Computed values

Crystal  System  Theory  Ga-O distance (center to ligand) [Å]  O-Ga-O angle [degrees]
gaseous Ga(OMe)2  name: dimethoxogallium  ωB97X-D3(BJ)  1.795  112